DFT results

formula	symmetry	case	method	result
Sc<sub>6</sub>Hf<sub>4</sub>C<sub>8</sub>Bi	P2<sub>1</sub>/m, No. 11	-	r2SCAN	crystal density 7.35 g/cm³; energy above the convex hull of competing phases 14 meV atom⁻¹; cohesive energy of the solid 6.78 eV per atom; DOS at E<sub>F</sub> 0.27 per eV per atom
KNa<sub>3</sub>Ba<sub>2</sub>O<sub>4</sub>	P2<sub>1</sub>/m, No. 11	-	G0W0 from r2SCAN	bandgap calculated with G0W0 4.70 eV
CuAlSi<sub>2</sub>As<sub>4</sub>	P-42m, No. 111	-	HSE06	computed bandgap 0.7 eV
CoTi3TaO10	P-1	-	r2SCAN+U	largest atom-resolved magnetic moment 2.94 Bohr magnetons; magnetization 0.00 T; energy by which FM order is favored over the best competing order -140.3 meV per magnetic atom
Sc<sub>5</sub>GeTe<sub>4</sub>	I4/m, No. 87	-	r2SCAN+rVV10	formation energy per atom -1.3 eV per atom
(102) Mg<sub>4</sub>Po<sub>3</sub>Se surface	I-42m, No. 121	-	r2SCAN	valence band maximum below the vacuum level 5.7 eV
ZnBe3Te4	I-42m	interstitial H	the study of a defect in HSE06 (with r2SCAN's lattice and size correction)	donor level below the CBM (HSE06) 1.91 eV; defect acceptor ionization energy E<sub>A</sub> − E<sub>V</sub> calculated with HSE06 0.83 eV; deepest defect level from the nearest band edge (HSE06) 0.83 eV; HSE06 formation energy of H_i⁺ at the VBM (H<sub>2</sub> gas reference) 1.39 eV
Ba<sub>3</sub>CdSi<sub>2</sub>	P2<sub>1</sub>/c, No. 14	-	HSE06	formation energy per atom -0.3 eV per atom
Sr<sub>5</sub>O<sub>4</sub>Te	I-4, No. 82	-	r2SCAN	formation energy per atom -2.6 eV per atom
Co<sub>12</sub>Ni<sub>9</sub>Te<sub>4</sub>	Pmm2, No. 25	-	r2SCAN	formation energy per atom 0.0 eV per atom
La<sub>3</sub>Al<sub>2</sub>B<sub>3</sub>O<sub>12</sub>	Ia-3d, No. 230	-	r2SCAN	formation energy per atom -3.0 eV per atom
Gd<sub>2</sub>Mn<sub>2</sub>O<sub>7</sub>	Ima2, No. 46	-	r2SCAN	crystal density 7.13 g/cm³; energy above the convex hull of competing phases 48 meV atom⁻¹; cohesive energy of the solid 5.95 eV per atom